First-principles data

compound & space group & system & theory & remark & ionisation energy by G0W0 at the most stable face [eV] & electron affinity by G0W0 at the most stable face [eV] \\
\hline
NaSiBO$_4$ & I$\bar{4}$ & (100) surface plane & band alignment in G0W0 (on r2SCAN's bands) & a learned potential puts a cut that couldn't be used 0.12 J/m² lower & 11.01 & 1.34 \\
Y3AlO6 & Cmc21 & (110) surface & band alignment in G0W0 (on r2SCAN's bands) & - & 6.81 & 0.03 \\